DFT results

crystal; symmetry; case; theory; result
GeSi3C3Sn; P3m1; -1% biaxial strain in the (0001) plane; rev-vdW-DF2; "density of states within about 0.4 eV of the Fermi level 0.173 states/eV per atom; energy relative to the unstrained cell 3.019 meV/atom; mean in-plane stress, positive in tension -2.957 GPa"
HfZrRe2Si2; Amm2; -; DFT (r2SCAN); density of states within about 0.4 eV of the Fermi level 0.237 states/eV per atom
Fe4TeSO12; Cmmm; -; DFT-PBEsol; "density of states within about 0.4 eV of the Fermi level 0.512 states/eV per atom; spin polarisation near the Fermi level -49.51 %; largest spin moment on one atom 2.396 μB"
B2NAs; P3m1; at 2 GPa; DFT (r2SCAN); density of states within about 0.4 eV of the Fermi level 0.149 states/eV per atom